DFT results

## monoclinic K₈Sn₃SiO₁₂ [Pm]
LDA results
average electron effective mass: 0.45 m0

## wurtzite CdTe(101̄0) surface [P6₃mc], 7.9-Å-thick slab
PBEsol results
E_surf: 0.23 J/m^2

## InTe, sheet
HSE06 results
E_vac − E_CBM: 3.78 eV

## trigonal Sc₅InN₆ [P3̄m1], neutral Sc-site vacancy (V(Sc)) (site 1 of 3), relative to the pure elements, supercell of 36 atoms
TPSS results
remark: doubtful: it includes the strain energy of another functional's geometry
formation energy E_f: 9.75 eV